First-principles data

*CH3C(CH2)N + *O → *CH3C(CH)N + *OH on Mo(111) / r2SCAN+rVV10//rev-vdW-DF2 (remark: the same calculation in rev-vdW-DF2 missed its lab check) / reaction barrier referenced to the separately adsorbed reactants 0.91 eV